Simulation summary

We ran r²SCAN on triclinic Sr$_{16}$Hf$_{15}$TeO$_{48}$ (P1) (elements: Sr and Te) and found that its formation energy E$_{f}$ of the most favorable Sr–Te swap defect is 1.89 eV.